formula	symmetry	functional	calculated band gap [eV]
GeTc2O6	P-31m	DFT-r2SCAN	1.4
Rb4SnO4	P212121	DD-r2SCANH with spin-orbit coupling	5.8
KGa2(N3)N2	Cmc21, No. 36	DFT-HSE06	3.2
MgGa4	P-3m1	r2SCAN+rVV10	0.0
BeGe4O9	P21/m, No. 11	DFT-HSE06	4.4
CsRb2Hf3Ge3TaO16	Cmc21, No. 36	r2SCANh	5.3
LiBiSe2	P41212, No. 92	r2SCAN+rVV10	0.8
YSiS3	R-3	DFT-HSE06	2.3
MgSc2O4	Fd-3m, No. 227	an optimally tuned hybrid	6.8
Mg5SnO4(BO3)2	P2/m	DFT-HSE06	3.3
RuOCl4	I4	DFT-HSE06	2.0
Sb2TeSe2	Pnma, No. 62	DFT-HSE06	1.3